At the RPA@r2SCAN level, InVTiHfC (Pmmm, #47) (remark: doubtful: the cell and its end members may not have kept one structure) shows a formation energy referenced to the P4/mmm phases of HfTi2InC and HfV2InC of -16.11 meV atom⁻¹.